Calculated properties

Compound & System & Functional & Remark & Mean N-W distance [Å] & Average W-W bond length, d_W-W [Å] \\
\hline
W₂N in the amorphous state & non-spin-polarized DFT, bonding tolerance of 0.45 Å on the covalent radii sum & DFT-r2SCAN & a learned potential made the glass & 2.11 & 2.98 \\